Sr2AuAs [Fm-3m] | optB88-vdW | energy of formation -1.10 eV per atom
Sr₂AuO₂Br [R3̄m] | MACE-MPA-0 (machine-learned potential) | energy of formation -2.12 eV per atom
LaNbO₄ [Cmc2₁] | rMS-RPBEl | energy of formation -3.00 eV per atom
Li₂RuIn [F4̄3m] | AM05 | energy of formation 0.05 eV per atom
GeCrTe₃ [R3̄] | DFT-LDA (remark: doubtful: it includes the strain energy of another functional's geometry) | energy of formation -0.07 eV per atom
La2Al3Si [Pmm2] | r²SCAN+D3(BJ) | energy of formation -0.63 eV per atom
CsRb2InBr3Cl [Pm] | r²SCAN | energy of formation -1.79 eV per atom
TiW2 [Fd-3m] | GGA-PBEsol | energy of formation 0.05 eV per atom